GGA-PBEsol gives SrAu₂Ga (space group R3̄m) an atomic volume of 23.1 Å^3/atom.
CHGNet 0.3.0 (machine-learned potential) gives Ta₃Mo (space group P2/m) an atomic volume of 17.6 Å^3/atom.
BLYP gives ordered NbW₀.₅Mo₀.₅C₂ (space group Cm) an atomic volume of 11.5 Å^3/atom.
GGA-PBEsol gives Zn₃Sn₃Sb₄P₂ (space group Cm) (remark: doubtful: it relaxed to a cell whose proportions differ from the given one's by over 8%) an atomic volume of 27.7 Å^3/atom.